Simulation summary

SrAg<sub>2</sub>SnO<sub>4</sub> in No. 57 was studied in r²SCAN, where its E<sub>form</sub> equals -1.6 eV atom⁻¹.